Calculated properties

| compound | symmetry | system | theory | remark | total spin magnetic moment of the cell [μB] | maximum atom-resolved spin moment [μB] |
|---|---|---|---|---|---|---|
| BaNiO3 | P63mc | Nb substituting for Ni, 1 in 6 | RS-DDH | - | 1 | 1.057 |
| Zn2Cd3Se4Te | R3m | neutral vacancy on the Zn sublattice (VZn) (next to 4 Se), calculated in a cell of 40 atoms | DFT-PBEsol | doubtful: the moment doesn't fit the electron count, so bands are partly filled on this k-mesh | 0.820 | 0.139 |
| HP3-silicon(IV) sulfide | - | Sb-for-Si substitution (SbSi), 1 out of 8 | DFT (LDA) | doubtful | 0.021 | 0.003 |
| Ca3AsP2 | P-62m | neutral vacancy on the P sublattice (VP), calculated in a cell of 36 atoms | DFT-r2SCAN | - | 1 | 0.055 |